Within DFT-r2SCAN, an O atom (bonded to 3 In and 1 Zn; 3.80 Å from the defect) at interstitial H (charge -1; as H on metal; nearest metals Zn at 1.7 Å, In at 2.0 Å, Ga at 2.7 Å, In at 3.2 Å and In at 3.3 Å) in amorphous multicomponent oxide with In, Ga and Zn cations in a mole ratio of 2:1:1 (remark: not checked against measurements; a learned potential made the glass; usually not the lowest form at this charge; without the cell's charged background, about 0.2 eV higher per unit of positive charge; with the core hole its sign may differ) is found to have an initial-state O 1s core-level binding energy shift relative to the O average in the defect-free film of 0.02 eV and an initial-state ΔBE(O 1s) vs. the same atom without the defect of 0.02 eV.